Simulation summary

r2SCAN meta-GGA predicts that holmium nickel borocarbide in No. 139 has an interband ε$_2$ at 0.5 eV of 16, an interband ε$_2$ at 0.75 eV of 22, an interband ε$_2$ at 1 eV of 22, an interband ε$_2$ at 1.25 eV of 18, an interband ε$_2$ at 1.5 eV of 18 and an interband ε$_2$ at 2 eV of 17.